(H3O)Cl·H2O (space group No. 14) / r2SCAN+rVV10 shifted to the HSE06 gap / direct optical absorption onset E_onset at 1 μm⁻¹ 6.85 eV / calculated E_onset − E_g 0.10 eV / direct optical absorption onset E_onset at 10 μm⁻¹ 7.67 eV / coefficient of direct absorption for 589 nm light 0.00 per μm / ideal solar cell efficiency for a 0.5 μm thick absorber with direct absorption only 0.0 %
Li3Ba2NbN4 (space group C2/c) / r2SCAN shifted to the HSE06 gap / direct optical absorption onset E_onset at 1 μm⁻¹ 3.58 eV / calculated E_onset − E_g 0.16 eV / direct optical absorption onset E_onset at 10 μm⁻¹ 3.71 eV / coefficient of direct absorption for 589 nm light 0.00 per μm / ideal solar cell efficiency for a 0.5 μm thick absorber with direct absorption only 0.9 %
ErHo2K3Se6 (space group No. 12) / r2SCAN+rVV10 shifted to the HSE06 gap (remark: 4f levels left out) / direct optical absorption onset E_onset at 1 μm⁻¹ 3.60 eV / calculated E_onset − E_g 0.87 eV / direct optical absorption onset E_onset at 10 μm⁻¹ 3.69 eV / coefficient of direct absorption for 589 nm light 0.00 per μm / ideal solar cell efficiency for a 0.5 μm thick absorber with direct absorption only 0.7 %
RbErS2O8 (space group No. 147) / r2SCAN shifted to the HSE06 gap (remark: 4f levels left out) / direct optical absorption onset E_onset at 1 μm⁻¹ 8.06 eV / calculated E_onset − E_g 0.39 eV / direct optical absorption onset E_onset at 10 μm⁻¹ 8.14 eV / coefficient of direct absorption for 589 nm light 0.00 per μm / ideal solar cell efficiency for a 0.5 μm thick absorber with direct absorption only 0.0 %
C6H4BrNO (space group P21/c) / r2SCAN+rVV10 shifted to the HSE06 gap / direct optical absorption onset E_onset at 1 μm⁻¹ 4.08 eV / calculated E_onset − E_g 0.00 eV / direct optical absorption onset E_onset at 10 μm⁻¹ 4.55 eV / coefficient of direct absorption for 589 nm light 0.00 per μm / ideal solar cell efficiency for a 0.5 μm thick absorber with direct absorption only 0.0 %
YMn2PaO8 (space group C2) / r2SCAN+U shifted to the HSE06 gap / direct optical absorption onset E_onset at 1 μm⁻¹ 3.11 eV / calculated E_onset − E_g 0.24 eV / direct optical absorption onset E_onset at 10 μm⁻¹ 3.61 eV / coefficient of direct absorption for 589 nm light 0.00 per μm / ideal solar cell efficiency for a 0.5 μm thick absorber with direct absorption only 3.5 %
NaKCsH3 (space group No. 11) / r2SCAN shifted to the HSE06 gap / direct optical absorption onset E_onset at 1 μm⁻¹ 4.15 eV / calculated E_onset − E_g 0.34 eV / direct optical absorption onset E_onset at 10 μm⁻¹ 4.51 eV / coefficient of direct absorption for 589 nm light 0.00 per μm / ideal solar cell efficiency for a 0.5 μm thick absorber with direct absorption only 0.0 %
Ce2(C3H2O6)3·6H2O (space group R32) / r2SCAN+rVV10 shifted to the HSE06 gap / direct optical absorption onset E_onset at 1 μm⁻¹ 4.49 eV / calculated E_onset − E_g 0.49 eV / direct optical absorption onset E_onset at 10 μm⁻¹ 7.49 eV / coefficient of direct absorption for 589 nm light 0.00 per μm / ideal solar cell efficiency for a 0.5 μm thick absorber with direct absorption only 0.0 %
C7H13BF3N (space group No. 11) / r2SCAN+rVV10 shifted to the HSE06 gap / direct optical absorption onset E_onset at 1 μm⁻¹ 8.57 eV / calculated E_onset − E_g 0.38 eV / direct optical absorption onset E_onset at 10 μm⁻¹ 9.41 eV / coefficient of direct absorption for 589 nm light 0.00 per μm / ideal solar cell efficiency for a 0.5 μm thick absorber with direct absorption only 0.0 %
KVO6S (space group No. 19) / r2SCAN shifted to the HSE06 gap / direct optical absorption onset E_onset at 1 μm⁻¹ 3.30 eV / calculated E_onset − E_g 0.04 eV / direct optical absorption onset E_onset at 10 μm⁻¹ 3.86 eV / coefficient of direct absorption for 589 nm light 0.00 per μm / ideal solar cell efficiency for a 0.5 μm thick absorber with direct absorption only 1.9 %
RbSc(SeO3)(SeO4) (space group R-3m) / r2SCAN shifted to the HSE06 gap / direct optical absorption onset E_onset at 1 μm⁻¹ 5.75 eV / calculated E_onset − E_g 0.20 eV / direct optical absorption onset E_onset at 10 μm⁻¹ 6.43 eV / coefficient of direct absorption for 589 nm light 0.00 per μm / ideal solar cell efficiency for a 0.5 μm thick absorber with direct absorption only 0.0 %
CsKMgBr4 (space group P21/m) / r2SCAN+rVV10 shifted to the HSE06 gap / direct optical absorption onset E_onset at 1 μm⁻¹ 5.66 eV / calculated E_onset − E_g 0.26 eV / direct optical absorption onset E_onset at 10 μm⁻¹ 6.51 eV / coefficient of direct absorption for 589 nm light 0.00 per μm / ideal solar cell efficiency for a 0.5 μm thick absorber with direct absorption only 0.0 %
K2Pt(CN)4Br2 (space group P21/c) / r2SCAN shifted to the HSE06 gap / direct optical absorption onset E_onset at 1 μm⁻¹ 3.68 eV / calculated E_onset − E_g 0.48 eV / direct optical absorption onset E_onset at 10 μm⁻¹ 4.44 eV / coefficient of direct absorption for 589 nm light 0.00 per μm / ideal solar cell efficiency for a 0.5 μm thick absorber with direct absorption only 0.7 %
C9H16O3 (space group No. 4) / r2SCAN+rVV10 shifted to the HSE06 gap / direct optical absorption onset E_onset at 1 μm⁻¹ 6.57 eV / calculated E_onset − E_g 0.10 eV / direct optical absorption onset E_onset at 10 μm⁻¹ 7.60 eV / coefficient of direct absorption for 589 nm light 0.00 per μm / ideal solar cell efficiency for a 0.5 μm thick absorber with direct absorption only 0.0 %
MoCaLi2F8 (space group No. 82) / r2SCAN+U shifted to the HSE06 gap / direct optical absorption onset E_onset at 1 μm⁻¹ 4.03 eV / calculated E_onset − E_g 0.44 eV / direct optical absorption onset E_onset at 10 μm⁻¹ 4.06 eV / coefficient of direct absorption for 589 nm light 0.00 per μm / ideal solar cell efficiency for a 0.5 μm thick absorber with direct absorption only 0.0 %
EuP5O14 (space group No. 14) / r2SCAN shifted to the HSE06 gap / direct optical absorption onset E_onset at 1 μm⁻¹ 3.47 eV / calculated E_onset − E_g 0.03 eV / direct optical absorption onset E_onset at 10 μm⁻¹ 9.83 eV / coefficient of direct absorption for 589 nm light 0.00 per μm / ideal solar cell efficiency for a 0.5 μm thick absorber with direct absorption only 1.3 %
Bi(IO3)3 (space group P21/c) / r2SCAN shifted to the HSE06 gap / direct optical absorption onset E_onset at 1 μm⁻¹ 4.53 eV / calculated E_onset − E_g 0.27 eV / direct optical absorption onset E_onset at 10 μm⁻¹ 4.71 eV / coefficient of direct absorption for 589 nm light 0.00 per μm / ideal solar cell efficiency for a 0.5 μm thick absorber with direct absorption only 0.0 %
NaLiPtO3 (space group P21/m) / r2SCAN shifted to the HSE06 gap / direct optical absorption onset E_onset at 1 μm⁻¹ 3.58 eV / calculated E_onset − E_g 0.28 eV / direct optical absorption onset E_onset at 10 μm⁻¹ 3.83 eV / coefficient of direct absorption for 589 nm light 0.00 per μm / ideal solar cell efficiency for a 0.5 μm thick absorber with direct absorption only 0.9 %
C20H16Cd2N10O16 (space group No. 2) / r2SCAN+rVV10 shifted to the HSE06 gap / direct optical absorption onset E_onset at 1 μm⁻¹ 3.06 eV / calculated E_onset − E_g 0.01 eV / direct optical absorption onset E_onset at 10 μm⁻¹ 3.06 eV / coefficient of direct absorption for 589 nm light 0.00 per μm / ideal solar cell efficiency for a 0.5 μm thick absorber with direct absorption only 4.0 %
SnPF7 (space group No. 1) / r2SCAN+rVV10 shifted to the HSE06 gap / direct optical absorption onset E_onset at 1 μm⁻¹ 6.39 eV / calculated E_onset − E_g 0.15 eV / direct optical absorption onset E_onset at 10 μm⁻¹ 6.72 eV / coefficient of direct absorption for 589 nm light 0.00 per μm / ideal solar cell efficiency for a 0.5 μm thick absorber with direct absorption only 0.0 %
KB3H8 (space group No. 63) / r2SCAN shifted to the HSE06 gap / direct optical absorption onset E_onset at 1 μm⁻¹ 7.41 eV / calculated E_onset − E_g 0.41 eV / direct optical absorption onset E_onset at 10 μm⁻¹ 7.58 eV / coefficient of direct absorption for 589 nm light 0.00 per μm / ideal solar cell efficiency for a 0.5 μm thick absorber with direct absorption only 0.0 %
AuZn2Na3O6 (space group No. 12) / r2SCAN shifted to the HSE06 gap / direct optical absorption onset E_onset at 1 μm⁻¹ 3.48 eV / calculated E_onset − E_g 0.24 eV / direct optical absorption onset E_onset at 10 μm⁻¹ 3.60 eV / coefficient of direct absorption for 589 nm light 0.00 per μm / ideal solar cell efficiency for a 0.5 μm thick absorber with direct absorption only 1.4 %
Cs2CoTeO6 (space group C2/m) / r2SCAN+U shifted to the HSE06 gap / direct optical absorption onset E_onset at 1 μm⁻¹ 3.28 eV / calculated E_onset − E_g 0.38 eV / direct optical absorption onset E_onset at 10 μm⁻¹ 3.51 eV / coefficient of direct absorption for 589 nm light 0.00 per μm / ideal solar cell efficiency for a 0.5 μm thick absorber with direct absorption only 2.2 %
Fe3Na5F14 (space group No. 128) / r2SCAN+U shifted to the HSE06 gap / direct optical absorption onset E_onset at 1 μm⁻¹ 4.96 eV / calculated E_onset − E_g 0.19 eV / direct optical absorption onset E_onset at 10 μm⁻¹ 6.14 eV / coefficient of direct absorption for 589 nm light 0.00 per μm / ideal solar cell efficiency for a 0.5 μm thick absorber with direct absorption only 0.0 %
Ni3Ag2F8 (space group No. 12) / r2SCAN+U shifted to the HSE06 gap / direct optical absorption onset E_onset at 1 μm⁻¹ 4.98 eV / calculated E_onset − E_g 0.87 eV / direct optical absorption onset E_onset at 10 μm⁻¹ 5.82 eV / coefficient of direct absorption for 589 nm light 0.00 per μm / ideal solar cell efficiency for a 0.5 μm thick absorber with direct absorption only 0.0 %
LaAsO3 (space group P21/c) / r2SCAN shifted to the HSE06 gap / direct optical absorption onset E_onset at 1 μm⁻¹ 4.92 eV / calculated E_onset − E_g 0.00 eV / direct optical absorption onset E_onset at 10 μm⁻¹ 5.35 eV / coefficient of direct absorption for 589 nm light 0.00 per μm / ideal solar cell efficiency for a 0.5 μm thick absorber with direct absorption only 0.0 %
Hg2MoO6Se (space group No. 57) / r2SCAN shifted to the HSE06 gap / direct optical absorption onset E_onset at 1 μm⁻¹ 3.16 eV / calculated E_onset − E_g 0.09 eV / direct optical absorption onset E_onset at 10 μm⁻¹ 3.22 eV / coefficient of direct absorption for 589 nm light 0.00 per μm / ideal solar cell efficiency for a 0.5 μm thick absorber with direct absorption only 3.0 %
PON (space group No. 9) / r2SCAN shifted to the HSE06 gap / direct optical absorption onset E_onset at 1 μm⁻¹ 7.09 eV / calculated E_onset − E_g 0.25 eV / direct optical absorption onset E_onset at 10 μm⁻¹ 7.29 eV / coefficient of direct absorption for 589 nm light 0.00 per μm / ideal solar cell efficiency for a 0.5 μm thick absorber with direct absorption only 0.0 %
Rb3K5Cl8 (space group R-3m) / r2SCAN+rVV10 shifted to the HSE06 gap / direct optical absorption onset E_onset at 1 μm⁻¹ 6.49 eV / calculated E_onset − E_g 0.01 eV / direct optical absorption onset E_onset at 10 μm⁻¹ 7.24 eV / coefficient of direct absorption for 589 nm light 0.00 per μm / ideal solar cell efficiency for a 0.5 μm thick absorber with direct absorption only 0.0 %
BiSbO4 (space group P21/c) / r2SCAN shifted to the HSE06 gap / direct optical absorption onset E_onset at 1 μm⁻¹ 3.28 eV / calculated E_onset − E_g 0.21 eV / direct optical absorption onset E_onset at 10 μm⁻¹ 4.01 eV / coefficient of direct absorption for 589 nm light 0.00 per μm / ideal solar cell efficiency for a 0.5 μm thick absorber with direct absorption only 2.4 %
CrYCl6 (space group No. 5) / r2SCAN+U+rVV10 shifted to the HSE06 gap / direct optical absorption onset E_onset at 1 μm⁻¹ 4.26 eV / calculated E_onset − E_g 0.23 eV / direct optical absorption onset E_onset at 10 μm⁻¹ 4.50 eV / coefficient of direct absorption for 589 nm light 0.00 per μm / ideal solar cell efficiency for a 0.5 μm thick absorber with direct absorption only 0.0 %
CdAg2Cs2Cl6 (space group No. 166) / r2SCAN+rVV10 shifted to the HSE06 gap / direct optical absorption onset E_onset at 1 μm⁻¹ 3.45 eV / calculated E_onset − E_g 0.19 eV / direct optical absorption onset E_onset at 10 μm⁻¹ 4.79 eV / coefficient of direct absorption for 589 nm light 0.00 per μm / ideal solar cell efficiency for a 0.5 μm thick absorber with direct absorption only 1.4 %